DFT results

Compound & Case & Theory & Remark & Areal density of contacts from the film's O to the electrode's Al [per nm²] & Shortest length of contacts from the film's O to the electrode's Al [Å] & Mean length of contacts from the film's O to the electrode's Al [Å] & Areal density of contacts from the film's Zr to the electrode's Al [per nm²] & Shortest length of contacts from the film's Zr to the electrode's Al [Å] & Mean length of contacts from the film's Zr to the electrode's Al [Å] \\
\hline
a shorted capacitor of polar (Pca21) Hf0.5Zr0.5O2 (001) between Ti-ended TiN(111) electrodes & 8 cation planes thick, ordered alloy, rock-salt TiN strained to fit the film, abrupt single-domain model, polarization counted from cubic fluorite, with Al in place of the metal of the electrode's first plane at its top interface, polarized away from the top interface, at the interface that the polarization points away from & r2SCAN+rVV10 & not checked against measurements; the film became distorted at an interface & 17.7 & 1.82 & 1.96 & 10.1 & 2.89 & 3.18 \\